According to rev-vdW-DF2, the reaction IrCl3* + H* → IrCl2* + HCl* on Si-terminated IrSi(011) (axes b < a < c) precovered with 12.7 H per nm² (periodic surface cell of 1.57 square nanometres) (remark: the layer rearranges into a higher form than its reference, and a lower one may exist; a lower path may have been missed) has a Ir-Cl distance in the transition state (breaking bond) of 3.40 Å, a Cl-H distance in the transition state (forming bond) of 1.50 Å, a magnitude of the transition state's imaginary frequency (rigid slab) of 367 cm-1, a net Bader charge on the adsorbate in the transition state of -1.24 e and a zero-point correction to the forward barrier of -0.12 eV.